DFT results

| formula | system | functional | remark | result |
|---|---|---|---|---|
| hydroxylated monoclinic HfO2(001), with 7.6 bridging OH per nm² | band of the Mo-O stretch of O bonded to Mo (one mode per cell) at the reacting site after the step O-H* + MoO2Cl2 → O-MoO2Cl* + HCl, 1.1 nm² cell | DFT-PBEsol | not checked against measurements; the product may have lower forms | surface-normal component of the infrared intensity per cell 73 km/mol |
| reaction AlH(CH3)2* → AlH(CH3)* + CH3* on Al-terminated γ-TiAl(110) precovered with 8.8 Cl per nm² | slab cell with a surface area of 1.37 nm² | harmonic transition-state theory on rev-vdW-DF2 | this method missed its lab check on clean surfaces' barriers; the surface itself rearranges; the layer rearranges into a lower form than its reference; it may split as it lands; the layer has a lower arrangement that the search missed; counts from the reactant's rearranged layer; the top may be too high, as its layer is in a higher form than the reactant's; the search may have missed a lower arrangement of the layer; may include a further rebuilding of the surface; the layer is metastable | log10(k_f/s⁻¹) at 200 °C 5.4; log10(k_f/s⁻¹) at 300 °C 6.4; log10(k_f/s⁻¹) at 400 °C 7.1 |
| non-crystalline ZnSnO3 | reaction Sn-O + H2 → Sn-H + H-O of one molecule with one Sn-O bond, at one 1.96 Å bond chosen for a low-lying TS, where the attacked Sn has 5 O neighbors and the leaving O has 2 Zn and 1 Sn, at 104° and 124° to the bond | r2SCAN+rVV10 | barely checked against measurements; a learned potential made the glass; probably about 0.2 eV too low, to judge by coupled cluster on molecules; the search is unsure in glasses with a metal; reducing the cations instead may be far more favourable; the attacked bond doesn't fully break; a higher saddle may lie on the way | activation energy relative to the molecule's lowest-energy state next to the bond 0.44 eV |
| amorphous Ga2O3 (a-Ga2O3) | Ga atom (bonded to 4 O; 3.66 Å from the defect) at an O vacancy holding two H (charge 0; as two H on metals; the missing O was bonded to 3 Ga; nearest metals Ga at 1.7 Å, Ga at 2.1 Å, Ga at 2.9 Å, Ga at 3.2 Å and Ga at 3.5 Å) | HSE06 on r2SCAN geometries | such values missed their lab check; a learned potential made the glass | ⁷¹Ga quadrupolar coupling constant C_Q -25.3 MHz |